DFT results

We ran r²SCAN on the V_Ge⁰ defect (site 1 of 3) in tetragonal ordered Sn₀.₁Si₀.₄Ge₀.₅ (I4̄m2) (30-atom supercell, referenced to the pure elements) and found that its E_form is 1.50 eV.
When the V_Pb⁰ defect in trigonal PbGe₇ (P3m1) (supercell of 32 atoms, under germanium-rich conditions) is calculated with PBE, the E_form is 1.42 eV.
We ran PBE on a neutral Ti-on-Si antisite (site 2 of 2) in TiSi3O8 (C2/m) (36-atom cell, from the pure elements) and found that its E_form is -0.95 eV.
When the Al_Se⁰ defect in hexagonal ordered AlSe₀.₅S₀.₅ (P6̄m2) (32-atom supercell, referenced to the pure elements) is calculated with PET-OMat-S+D3(BJ) (machine-learned potential), the E_form is 3.58 eV.
When the V_As⁰ defect (site 1 of 2) in orthorhombic ordered GaAs₀.₇₅Sb₀.₂₅ (Amm2) (32-atom supercell, referenced to the pure elements) is calculated with optB88-vdW (remark: doubtful: it includes the strain energy of another functional's geometry), the E_form is 1.96 eV.
When the V_Cd⁰ defect in trigonal ordered Cd₀.₂₅Zn₀.₇₅S₀.₅Se₀.₅ (P3m1) (32-atom supercell, referenced to the pure elements) is calculated with r²SCAN (remark: doubtful: it includes the strain energy of another functional's geometry), the E_form is 2.64 eV.
We ran PBE on the Gaᵢ⁰ defect in rhombohedral ordered Ga₀.₅In₀.₅As₀.₅Sb₀.₅ (R3m) (28-atom supercell, referenced to the pure elements) (remark: doubtful) and found that its E_form is 1.25 eV.
When the W_Se⁰ defect (site 4 of 4) in hexagonal NbWMo₂Se₈ (P6̄m2) (36-atom supercell, referenced to the pure elements) is calculated with rev-vdW-DF2, the E_form is 5.34 eV.
When the Cᵢ⁰ defect in monoclinic Hf₄TiCN₄ (Cm) (30-atom supercell, referenced to the pure elements) is calculated with PBE, the E_form is 3.73 eV.
When the V_O⁰ defect (site 1 of 5) in rhombohedral ordered Mg₀.₂Zn₀.₈O (R3m) (30-atom supercell, referenced to the pure elements) is calculated with PBEsol+D3(BJ) (remark: doubtful: it includes the strain energy of another functional's geometry), the E_form is 4.33 eV.
When the V_O⁰ defect (site 4 of 7) in orthorhombic K₃B₂Ta₂NbO₁₂ (Amm2) (40-atom supercell, referenced to the pure elements) is calculated with PW91 (remark: doubtful: it includes the strain energy of another functional's geometry), the E_form is 5.69 eV.
We ran SevenNet-0 (machine-learned potential) on a neutral Li vacancy in Li2CdPd (Fm-3m) (32-atom cell, from the pure elements) and found that its E_form is 0.69 eV.
When a neutral Ni-on-Co antisite in NiCoSi4 (R-3m) (24-atom cell, from the pure elements) is calculated with PBE, the E_form is 0.45 eV.
When the V_Zr⁰ defect in C49 zirconium disilicide (supercell of 30 atoms, under silicon-rich conditions) is calculated with rSCAN (remark: doubtful: it includes the strain energy of another functional's geometry), the E_form is 2.07 eV.
When the V_La⁰ defect (site 1 of 2) in trigonal La₃Al₂GaO₉ (P3̄m1) (45-atom supercell, referenced to the pure elements) is calculated with WC (remark: doubtful: it includes the strain energy of another functional's geometry), the E_form is 12.43 eV.
When the V_Ge⁰ defect in rutile germanium dioxide (supercell of 24 atoms, under oxygen-rich conditions) is calculated with PBEsol+D3(BJ) (remark: doubtful: it includes the strain energy of another functional's geometry), the E_form is 6.70 eV.
When the Zr_Ti⁰ defect in cubic ordered Zr₀.₂₅Ti₀.₇₅N (Pm3̄m) (32-atom supercell, referenced to the pure elements) is calculated with MACE-MPA-0 (machine-learned potential), the E_form is 0.12 eV.
We ran SevenNet-0 (machine-learned potential) on a neutral Al vacancy in TlAlF4 (I4/mcm) (24-atom cell, from the pure elements) and found that its E_form is 12.78 eV.
We ran PBE on a neutral Al-on-B antisite (4-fold site) in GaAlB2N4 (P3m1) (32-atom cell, from the pure elements) (remark: doubtful: it includes the strain energy of another functional's geometry) and found that its E_form is -0.46 eV.
We ran SCAN on the V_Sb⁰ defect in a sheet of CdSbSe₃ (30-atom supercell, referenced to the pure elements) (remark: doubtful: it includes the strain energy of another functional's geometry) and found that its E_form is 1.98 eV.
We ran r²SCAN on a neutral H interstitial in HfTiO4 (Pc) (24-atom cell, from the pure elements) and found that its E_form is 1.14 eV.
We ran PET-OMat-S (machine-learned potential) on the V_Li⁰ defect in tetragonal LiFeAs (lithium iron arsenide) (P4/nmm) (24-atom supercell, referenced to the pure elements) and found that its E_form is 1.19 eV.
We ran rev-vdW-DF2 on a neutral Pt-on-Te antisite (next to 3 Pd) in PdPtTe2 (R3m) (28-atom cell, from the pure elements) and found that its E_form is 1.83 eV.
We ran MACE-MPA-0 (machine-learned potential) on the Se_S⁰ defect in trigonal ordered ZnS₀.₅Se₀.₅ (P3m1) (36-atom supercell, referenced to the pure elements) and found that its E_form is 0.16 eV.